DFT results

We ran LDA on TiP-type ZrAs (P63/mmc) and found that its density of states within about 0.2 eV of the Fermi energy is 0.296 states/eV per atom.
When Cd4SnSe5 (I4/mmm) (+2% uniaxial strain along [110]) is calculated with HISS, the density of states within about 0.2 eV of the Fermi energy is 0.076 states/eV per atom, the strain energy is 2.818 meV atom⁻¹ and the axial stress under uniaxial loading (tensile positive) is 1.833 GPa.
When Be5Sc (P6/mmm) is calculated with GGA-PBEsol, the density of states within about 0.2 eV of the Fermi energy is 0.281 states/eV per atom, the Drude plasma energy ħω_p averaged over directions is 5.120 eV, the ħω_p,ab is 5.060 eV, the c-axis Drude plasma frequency is 5.238 eV, the mean ρ_0 × λ over crystal directions is 11.77 10⁻¹⁶ Ω m² and the basal-plane resistivity scaling figure of merit (ρ_0λ) is 11.79 10⁻¹⁶ Ω m².
When MnCoNiTl (F-43m) is calculated with SCAN, the density of states within about 0.2 eV of the Fermi energy is 0.383 states/eV per atom, the mean Fermi velocity ⟨v_F⟩ is 6.408 10⁵ m/s, the near-E_F spin polarization is 2.37 % and the largest single-site spin moment (m_max) is 3.810 μB.
We ran LDA+U on RuCoPbO6 (P312) (at p = 8 GPa) and found that its density of states within about 0.2 eV of the Fermi energy is 0.605 states/eV per atom, its near-E_F spin polarization is 24.22 % and its largest single-site spin moment (m_max) is 0.641 μB.
When TaSi2C3 (P3m1) (+1% uniaxial strain along [0001]) is calculated with HSE, the density of states within about 0.2 eV of the Fermi energy is 0.270 states/eV per atom, the strain energy is 1.544 meV atom⁻¹ and the axial stress under uniaxial loading (tensile positive) is 4.163 GPa.
We ran LDA on Zr4In2BO (P-3m1) and found that its density of states within about 0.2 eV of the Fermi energy is 0.501 states/eV per atom.
We ran LDA on Ge2Si (Fm-3m) and found that its density of states within about 0.2 eV of the Fermi energy is 0.503 states/eV per atom and its mean Fermi velocity ⟨v_F⟩ is 11.66 10⁵ m/s.